{"formula": "otherwise bare Si(001)-(2×1)", "case": "reaction Br* + H* → HBr(g) (recombinative desorption) at facing atoms of two dimer rows (Ge-Br and Ge-H), surface cell area 2.36 nm²", "xc": "r²SCAN+rVV10", "remark": "not checked against measurements; a bare dimer is flat rather than buckled in some state; a state with two lone dangling bonds may have a lower, spin-polarized form", "reaction energy (to the separated products) [eV]": 2.00}
{"formula": "elementary step CH₂OH* + * → CH₂* + OH* on Si-terminated Mo₅Si₃(110)", "xc": "r²SCAN+rVV10//rev-vdW-DF2", "remark": "not checked against measurements", "reaction energy (each species adsorbed separately) [eV]": -1.43}
{"formula": "dissociation of adsorbed SiH₂F₂ into SiH₂F* and F* on Si-terminated C54 TiSi₂(111)", "xc": "rev-vdW-DF2", "remark": "not checked against measurements", "reaction energy (each species adsorbed separately) [eV]": 0.20}
{"formula": "the reaction CHCN* → CH* + CN* on Cu(111)", "xc": "RPBE//rev-vdW-DF2", "remark": "not checked against measurements", "reaction energy (each species adsorbed separately) [eV]": 0.48}
{"formula": "step from cyclo[CH(O)CH₂CH₂CHCHCH]* and O* (initial state) to cyclo[CCHCH(O)CH₂CH₂CH]* and OH* (final state) on the Ru(0001) facet", "xc": "r²SCAN+rVV10//rev-vdW-DF2", "remark": "not checked against measurements", "reaction energy (each species adsorbed separately) [eV]": 0.84}
{"formula": "reaction Rh(C2H4)2(acac)* + O* → Rh(C2H4)2* + CH3C(O)2CHC(CH3)O* on Rh(211)", "case": "acac: acetylacetonate", "xc": "optB88-vdW//rev-vdW-DF2", "remark": "this method puts whole depositions too far uphill; a pose with a barely broken bond is lower", "reaction energy (each species adsorbed separately) [eV]": -0.44}
{"formula": "CH₂C(O)CHC(CH)O + O → CH₂C(O)CHC(C)O + OH reaction with all species adsorbed on Mo(321)", "xc": "r²SCAN+rVV10//rev-vdW-DF2", "remark": "not checked against measurements", "reaction energy (each species adsorbed separately) [eV]": 0.16}
{"formula": "hydroxylated wz-ZnO(0001) with 5.6 bridging OH per nm²", "case": "reaction O-H* + O-GaMe2* → (O)2GaMe* + CH4 (later ligand exchange; following O-H* + GaMe3 → O-GaMe2* + CH4; the grafted Ga is bonded to one O and one OH of the surface), surface cell area 1.08 nm²", "xc": "RPBE//r²SCAN+rVV10", "remark": "not checked against measurements; may be largely strain; the polar slab has an unscreened field", "reaction energy (to the separated products) [eV]": 0.01, "reaction energy (to the adsorbed products, before desorption) [eV]": 0.19, "desorption energy of the gaseous product [eV]": -0.18}
{"formula": "clean GaAs(001)-β2(2×4)", "case": "reaction H2S(g) → SH* + H* (dissociative adsorption) at the two atoms of one dimer (bare As and bare As), the dimer is a top one, 2.55 nm² cell", "xc": "r²SCAN+rVV10", "remark": "not checked against measurements", "reaction energy (from the separated reactants to the product) [eV]": 0.31}
{"formula": "reaction Ir(Me-amd)* → Ir(CH3NC(CH3)NCH2)* + H* on Ir(111)", "case": "Me-amd: N,N'-dimethylacetamidinate", "xc": "r²SCAN+rVV10//rev-vdW-DF2", "remark": "this method puts whole depositions too far uphill", "reaction energy (each species adsorbed separately) [eV]": -0.35}
{"formula": "GaN(10-10) surface with one NH₂ on every surface Ga atom and one H on every surface N atom", "case": "etch step *NH + HCl(g) → Cl (on 1 Ga) + *NH-H (HCl splitting its H-Cl bond), 0.99 nm² supercell", "xc": "r²SCAN+rVV10", "remark": "not checked against measurements", "reaction energy (from the separated reactants to the product) [eV]": 0.87}
{"formula": "otherwise H-covered Ge(001)-2×1", "case": "reaction Ga(CH3)2* + H* → GaCH3* + CH4(g) (elimination from an adsorbed fragment; the group's CH3 leaves with the other site's H) at neighbouring atoms of two dimers in one row (Ge-Ga(CH3)2 and Ge-H), 2.56 nm² cell", "xc": "ωB97M-V//r²SCAN+rVV10", "remark": "not checked against measurements", "reaction energy (to the separated products) [eV]": 0.42, "reaction energy (to the adsorbed products, before desorption) [eV]": 0.38, "desorption energy of the gaseous product [eV]": 0.04}